DFT results

## low quartz (SiO2), Hf-Sn pair (Hf_Si–Sn_Si), spin-1/2 center with charge +1 and roughly C1 symmetry
r²SCAN on HSE06 geometries results
total spin population on the Hf atoms: -0.01 electrons
total spin population on the O atoms: 1.02 electrons
total spin population on the Si atoms: 0.00 electrons
total spin population on the Sn atoms: -0.01 electrons

## HfO2 [Pca21], Ta on Hf's site next to Y on Hf's site, charge -1, spin 1/2, about C1 symmetry
r²SCAN on HSE06 geometries results
remark: the electron may be partly the host's own
total spin population on the Hf atoms: 0.08 electrons
total spin population on the O atoms: 0.24 electrons
total spin population on the Ta atoms: 0.68 electrons
total spin population on the Y atoms: 0.00 electrons